Simulation summary

With r2SCAN, we obtain for the (111) surface of Y3AlN [Pm-3m] (ending in half a plane of N over Y3Al) a change in distance of the outermost N atoms from the slab midplane on relaxation of -0.41 Å.
With r2SCAN, we obtain for monoclinic La2(HPO3)3·H2O(001) [C2/c, no. 15] (terminated by H over O) an occupied surface-state energy relative to the VBM of 0.15 eV and an isotropic surface stress f (tensile positive) of 0.4 N/m.
With r2SCAN, we obtain for Ge_Zr–v_Zr in m-zirconium dioxide (remark: the host may rearrange around Ge_Zr–v_Zr(0)) a metastable acceptor level (0/-) above E_v of 1.21 eV.
Calculations on an Al_Sn center in orthorhombic Sn3GeO8 [Immm, no. 71] (Wyckoff position 4f (0.25, 0.5, 0)) with HSE06 (remark: further charges may be stable) yield a transition level (+/-) above E_v of 0.79 eV and a transition level (+/-) below E_c of 2.10 eV.
Calculations on Al on Ge's site in Ca3Ge4 [P63/m] (site 6h at 0.37 0.06 0.25, in the growth that favours it most) with r²SCAN with HSE06 band edges yield a formation energy with the Fermi level at midgap of 0.64 eV.
Calculations on a Te_Sb center in sarabauite CaSb10O10S6 (8f position, fractional coordinates 0.23, 0.41, 0.13, synthesis conditions most favouring the defect) with r²SCAN with HSE06 band edges (remark: The perfect crystal gains by a distortion that a defect or a carrier set off in another calculation, so it is probably unstable at 0 K, and these numbers are for the undistorted form) yield an E_f(q = +1, E_F = E_VBM) of -0.18 eV, an E_f(q = 0, E_F = E_VBM) of 1.13 eV and an E_f(q = -1, E_F = E_VBM) of 2.14 eV.
With r2SCAN, we obtain for a (110)-oriented surface of orthorhombic Ag3(NO3)2(N3) [Cmc2_1, no. 36] (terminated by Ag over O, from the bulk band edges) an electron affinity of 3.39 eV.
Calculations on the (110) surface of V5CrSi2 [P-4m2] (ending in half a plane of Si over 2 V) with r2SCAN yield a surface energy σ of 2.72 J/m^2.
Calculations on tetragonal YbPb(001) [P4/mmm, no. 123] (terminated by Yb over Pb and, on the other side, terminated by Pb over Yb) with r2SCAN yield a surface energy γ̄ (mean of top and bottom surfaces) of 1.22 J/m^2 and an isotropic part of the mean tensile surface stress of -0.1 N/m.
With r²SCAN+rVV10 with HSE06 band edges, we obtain for Ho on In's site in In2Se2S [I41md] (in the growth that favours it most) an E_f(q = +2, E_F = E_VBM) of 1.95 eV, an E_f(q = +1, E_F = E_VBM) of 1.27 eV, an E_f(q = 0, E_F = E_VBM) of 1.55 eV, an E_f(q = -1, E_F = E_VBM) of 3.90 eV and an E_f(q = -2, E_F = E_VBM) of 5.70 eV.
Calculations on BaCaZn [P4/nmm] with r²SCAN+rVV10 yield an E_exf of 46.2 meV/Å², an E_exfoliation of 117 meV per atom, a monolayer density of states at the Fermi level of 0.81 per eV per atom, a single-layer work function Φ of 2.72 eV and a vertical distance between the top and bottom atoms of a layer of 10.20 Å.
Calculations on the (100) surface of WMo2Al [Ama2] (ending in WMoAl over Mo) with r2SCAN yield a work function of 4.72 eV.
Calculations on Cd vacancy in CdZnSe2 [R3m] with r²SCAN+rVV10 with HSE06 band edges (remark: further charges may be stable) yield a number of unpaired spins in charge state +2 of 0.00, a number of unpaired spins in charge state -1 of 1 and a number of unpaired spins in charge state -2 of 0.00.
With r²SCAN with HSE06 band edges, we obtain for a v_Al center in orthorhombic InAlN2 [Pmc2_1, no. 26] a number of unpaired spins in charge state +3 of 0.00, a number of unpaired spins in charge state +1 of 0.00, a number of unpaired spins in charge state 0 of 1, a number of unpaired spins in charge state -1 of 2, a number of unpaired spins in charge state -2 of 1 and a number of unpaired spins in charge state -3 of 0.00.
Calculations on Zr on La's site in La2MgNiO6 [R-3] with HSE06 (remark: further charges may be stable) yield a donor level (+/0) above E_v of 1.37 eV and a donor level (+/0) below E_c of 1.30 eV.
With HSE06, we obtain for monoclinic MgCo2Mn4O12 [C2, no. 5] a calculated energy band gap of an isolated layer of 3.57 eV.
Calculations on Ce2SeCl2F2 [R-3m] with r²SCAN+rVV10 yield a hull distance of 20 meV per atom, an E_coh per atom of 5.53 eV atom⁻¹ and a theoretical density of 5.04 g/cc.
With r2SCAN, we obtain for hexagonal ErPdTl(11-20) [P-62m, no. 189] (terminated by Pd (out of 3 Pd) over 2 Tl) a work function of 4.32 eV.
With r²SCAN with HSE06 band edges, we obtain for a Ti_Ga center in monoclinic Ga4TiO8 [C2/m, no. 12] (4i site at (0.24, 0, 0.64), under the growth conditions most favorable for the defect) (remark: further charges may be stable) a formation energy with the Fermi level at midgap of -1.19 eV.
With r2SCAN, we obtain for triclinic Sr4PtZr3O12(001) [P-1, no. 2] (terminated by 2 O over 2 Zr, from the bulk band edges) an electron affinity of 2.87 eV.
Calculations on the (10-10) surface of TaFe2 [P63/mmc] (ending in half a plane of Fe over 2 Fe and Ta2Fe) with r2SCAN yield a change in distance of the outermost Fe atoms from the slab midplane on relaxation of -0.16 Å.
With HSE06, we obtain for monoclinic CuGaSeS(010) [Cc, no. 9] (terminated by GaSeS over Cu, from the bulk band edges) an electron affinity of 4.04 eV.
Calculations on orthorhombic Rb7Au5O2(101) [Immm, no. 71] (terminated by Au over 2 Rb) with r2SCAN yield a surface energy γ̄ (mean of top and bottom surfaces) of 0.24 J/m^2 and an isotropic part of the mean tensile surface stress of -0.1 N/m.
With r2SCAN, we obtain for tetragonal SrAg2Si2(112) [I4/mmm, no. 139] (terminated by Si over SrAg2) an isotropic surface stress f (tensile positive) of 0.2 N/m.